Within HISS+SOC, C16H12N2O8PtS4 (space group No. 2) (at p = 2 GPa) is found to have a calculated E_gap of 2.20 eV. Within HSE06, Rb4CdAs2 (space group R-3m) is found to have a stiffness matrix element C13 of 6.33 GPa, a stiffness matrix element C33 of 32.81 GPa, a stiffness matrix element C44 of 4.24 GPa, a νH of 0.293, a longitudinal wave speed cL in a polycrystal of 2.612 km/s and a S-wave velocity of the polycrystalline material of 1.412 km/s.